DFT results

With RPBE, we obtain for In₂Al₂PBi₃ [Pmm2] (remark: doubtful: it includes the strain energy of another functional's geometry) a formation enthalpy of -0.03 eV per atom.
Calculations on HfSnO4 [P21212] with DFT (PBE) yield a formation enthalpy of -2.58 eV per atom.
With MS2, we obtain for LaYSc₂O₆ [P4/mmm] (remark: doubtful: it includes the strain energy of another functional's geometry) a formation enthalpy of -3.40 eV per atom.
With DFT (PBEsol), we obtain for B1 lanthanum monosulfide a formation enthalpy of -2.25 eV per atom. In the lab, it shows a formation enthalpy of -456 kJ/mol (298 K).
With WC, we obtain for HfVN₂ [R-3m] (remark: doubtful: it includes the strain energy of another functional's geometry) a formation enthalpy of -1.45 eV per atom.
With PBE+U, we obtain for La5MnOs3O16 [P-1] a formation enthalpy of -2.80 eV per atom.
With PET-OMat-S (machine-learned potential), we obtain for PtPd₂NiSi₂ [P-4m2] a formation enthalpy of -0.57 eV per atom.
With DFT (PBEsol), we obtain for tetragonal hafnium oxide (remark: doubtful: it includes the strain energy of another functional's geometry) a formation enthalpy of -3.63 eV per atom. As measured, HfO2 (phase not stated) has a formation enthalpy of -271.1 kcal/mol, or -3.919 eV/atom (298 K).
With DFT (PBE), we obtain for TiMo [Cmmm] a formation enthalpy of -0.07 eV per atom.
Calculations on Tm₂V₃Mn₂Ga₁₂ [R-3m] with DFT (PBE) yield a formation enthalpy of -0.20 eV per atom.
With PET-OMAD-S (machine-learned potential), we obtain for SrCaNCl [R3m] a formation enthalpy of -1.60 eV per atom.
With rSCAN, we obtain for AgBPb [P63/mmc] (remark: doubtful: it includes the strain energy of another functional's geometry) a formation enthalpy of 1.08 eV per atom.
Calculations on RuCoNi [C2/m] with MACE-MPA-0 (machine-learned potential) yield a formation enthalpy of 0.12 eV per atom.
Calculations on K₂Y₂S₃O [Pm] with DFT (PBE) (remark: doubtful: it includes the strain energy of another functional's geometry) yield a formation enthalpy of -2.08 eV per atom.
Calculations on Zr₂NbN₃ [Cmmm] with PET-OMat-S (machine-learned potential) yield a formation enthalpy of -1.53 eV per atom.
With MACE-MPA-0 (machine-learned potential), we obtain for Fe₃MnPtNi [P3m1] a formation enthalpy of -0.03 eV per atom.
Calculations on rhombohedral GaLaO₃ with DFT (r2SCAN) (remark: doubtful: it includes the strain energy of another functional's geometry) yield a formation enthalpy of -3.01 eV per atom.
With DFT (PBEsol), we obtain for HfZr2Ta5Si4 [Cmm2] a formation enthalpy of -0.67 eV per atom.
Calculations on Pb₂ZrSnO₆ [P4/mmm] with DFT (LDA) yield a formation enthalpy of -2.11 eV per atom.
With DFT (r2SCAN), we obtain for Na₂ZnGeO₄ [C222₁] (remark: doubtful: it includes the strain energy of another functional's geometry) a formation enthalpy of -1.90 eV per atom.
With MACE-MPA-0 (machine-learned potential), we obtain for EuRu₂GaAs [I4mm] a formation enthalpy of -0.56 eV per atom.
Calculations on Ba₂SnRuO₆ [P4/mmm] with DFT (PBE) yield a formation enthalpy of -1.97 eV per atom.
With PET-OMAD-S+D3(BJ) (machine-learned potential), we obtain for In₄Se₃S [P3m1] (P3m1 order with 0% unlike pairs) a formation enthalpy of -0.46 eV per atom.
With optB86b-vdW, we obtain for Si₃Ge₇C₂ [Cm] a formation enthalpy of 0.39 eV per atom.